{"compound": "PtSeTe", "space_group": "P3m1", "method": "RPBE", "density of states within about 0.4 eV of the Fermi level [states/eV per atom]": 0.332}
{"compound": "Sr2AsH", "space_group": "P4/mmm", "method": "PBE", "density of states within about 0.4 eV of the Fermi level [states/eV per atom]": 0.060}
{"compound": "ScAlAs2", "space_group": "R-3m", "method": "LAK", "density of states within about 0.4 eV of the Fermi level [states/eV per atom]": 0.118}
{"compound": "AuSn₄ intermetallic", "space_group": "C2/c", "system": "point defect V_Au×, 30-atom simulation cell", "method": "PBEsol", "density of states within about 0.4 eV of the Fermi level [states/eV per atom]": 0.433}
{"compound": "Re₃MoO₁₂ (rhenium molybdenum oxide)", "space_group": "P4/mmm", "system": "point defect V_O× (site 5 of 5), 32-atom simulation cell", "method": "r2SCAN", "density of states within about 0.4 eV of the Fermi level [states/eV per atom]": 0.254}
{"compound": "Ti₂NbCN₂", "space_group": "Immm", "method": "PBEsol+SOC", "density of states within about 0.4 eV of the Fermi level [states/eV per atom]": 0.365}
{"compound": "Si₃C₂Ge", "space_group": "Pmm2", "method": "PBE", "density of states within about 0.4 eV of the Fermi level [states/eV per atom]": 0.137}
{"compound": "NiTi intermetallic", "space_group": "P2₁/m", "system": "point defect Bᵢ×, biaxially strained by -1.5% in the (010) plane, cell of 24 atoms", "method": "r2SCAN", "density of states within about 0.4 eV of the Fermi level [states/eV per atom]": 0.789}
{"compound": "Hf₄N₃ (hafnium nitride)", "space_group": "R3m", "system": "point defect B_N (site 1 of 3), 8.33% B-doped", "method": "PBEsol", "remark": "doubtful: the average over energy may be far from the value at the Fermi level itself, and can even change the other way", "density of states within about 0.4 eV of the Fermi level [states/eV per atom]": 0.446}
{"compound": "2H-calcium digermanide", "system": "point defect In_Ge (site 2 of 2), on 1 of 16 sublattice sites", "method": "PBEsol", "density of states within about 0.4 eV of the Fermi level [states/eV per atom]": 0.122}
{"compound": "Re₂AlB₂ (rhenium aluminum boride)", "space_group": "Cmmm", "system": "point defect V_Al×, 25-atom simulation cell", "method": "r2SCAN", "density of states within about 0.4 eV of the Fermi level [states/eV per atom]": 0.266}
{"compound": "WRu₃O₈ (tungsten ruthenium oxide)", "space_group": "P2/m", "system": "point defect Cᵢ×, 24-atom simulation cell", "method": "PBE", "density of states within about 0.4 eV of the Fermi level [states/eV per atom]": 0.488}
{"compound": "NbW₃S₄Se₄", "space_group": "P3m1", "system": "point defect V_W× (site 2 of 3), 36-atom simulation cell", "method": "PBE", "density of states within about 0.4 eV of the Fermi level [states/eV per atom]": 0.372}
{"compound": "VZrCN", "space_group": "P3m1", "system": "point defect P_N, 25% P-doped", "method": "PBEsol", "density of states within about 0.4 eV of the Fermi level [states/eV per atom]": 0.626}
{"compound": "TaNbAsP", "space_group": "Pmm2", "method": "PBE", "density of states within about 0.4 eV of the Fermi level [states/eV per atom]": 0.230, "shear modulus (Hill average) [GPa]": 104.8, "Young's modulus (Hill average) [GPa]": 263.8, "Poisson's ratio (Hill average)": 0.259}
{"compound": "BaPd₂Bi₂ intermetallic", "space_group": "P4/mmm", "method": "rVV10", "density of states within about 0.4 eV of the Fermi level [states/eV per atom]": 0.589}
{"compound": "C14 Be2Mo", "space_group": "P63/mmc", "method": "r2SCAN", "density of states within about 0.4 eV of the Fermi level [states/eV per atom]": 0.269}
{"compound": "Pt₃Al intermetallic", "space_group": "I4/mcm", "system": "point defect Pt_Al×, 32-atom simulation cell", "method": "PBE", "density of states within about 0.4 eV of the Fermi level [states/eV per atom]": 0.754}
{"compound": "GeSi₉C₄", "space_group": "Cm", "system": "point defect V_Si× (site 5 of 9), 42-atom simulation cell", "method": "GFN1-xTB (tight binding)", "density of states within about 0.4 eV of the Fermi level [states/eV per atom]": 0.178}
{"compound": "HfNbW₂C₃ (hafnium niobium tungsten carbide)", "space_group": "R3m", "system": "point defect Zr_Nb, on 1 of 4 sublattice sites", "method": "PBE", "density of states within about 0.4 eV of the Fermi level [states/eV per atom]": 0.292}
{"compound": "TiCrC₂ (titanium chromium carbide)", "space_group": "R3̄m", "system": "point defect Ti_Cr×, 28-atom simulation cell", "method": "rSCAN", "density of states within about 0.4 eV of the Fermi level [states/eV per atom]": 0.485}
{"compound": "HfNbN₂ (hafnium niobium nitride)", "space_group": "P6̄m2", "method": "LDA", "density of states within about 0.4 eV of the Fermi level [states/eV per atom]": 0.355}
{"compound": "AgLi₅AlSn intermetallic", "space_group": "R3m", "system": "point defect In_Ag, on 1 of 4 sublattice sites", "method": "PBE", "density of states within about 0.4 eV of the Fermi level [states/eV per atom]": 0.304}
{"compound": "fluorite-type PtSn₂", "system": "point defect V_Pt×, 24-atom simulation cell", "method": "r2SCAN", "remark": "doubtful", "density of states within about 0.4 eV of the Fermi level [states/eV per atom]": 0.313}
{"compound": "Pb₂TiVO₆ (lead titanium vanadium oxide)", "space_group": "P4/mmm", "system": "point defect As_O (site 1 of 5), 16.7% As-doped", "method": "WC", "density of states within about 0.4 eV of the Fermi level [states/eV per atom]": 0.216}
{"compound": "Cu₈Sb₃As", "space_group": "P4mm", "system": "point defect As_Sb× (site 3 of 3), 24-atom simulation cell", "method": "PBEsol", "density of states within about 0.4 eV of the Fermi level [states/eV per atom]": 0.315}
{"compound": "TiVO4", "space_group": "Cmmm", "system": "under +1% of biaxial strain in the (001) plane ({001} on the underlying tetragonal axes)", "method": "LDA", "density of states within about 0.4 eV of the Fermi level [states/eV per atom]": 0.435, "spin polarisation near the Fermi level [%]": 85.48, "largest spin moment on one atom [μB]": 1.034}
{"compound": "InSbSe₃", "system": "point defect Se_Sb× in a sheet, 20-atom simulation cell", "method": "r2SCAN", "remark": "doubtful", "density of states within about 0.4 eV of the Fermi level [states/eV per atom]": 0.164}
{"compound": "TaNbVN3", "space_group": "R3", "system": "Mo substituting for Ta, 1 in 4", "method": "PBE", "density of states within about 0.4 eV of the Fermi level [states/eV per atom]": 0.141}
{"compound": "ThCr2Si2-type LaCo2P2", "space_group": "I4/mmm", "method": "PBE", "density of states within about 0.4 eV of the Fermi level [states/eV per atom]": 0.794}
{"compound": "CoNiSi4", "space_group": "Pmmn", "system": "Al substituting for Si (10-fold site), 1 in 16", "method": "PBE", "density of states within about 0.4 eV of the Fermi level [states/eV per atom]": 0.228}
{"compound": "NbWSSe₃", "space_group": "P3m1", "system": "point defect Wᵢ×, 24-atom simulation cell", "method": "GFN1-xTB (tight binding)", "density of states within about 0.4 eV of the Fermi level [states/eV per atom]": 0.405}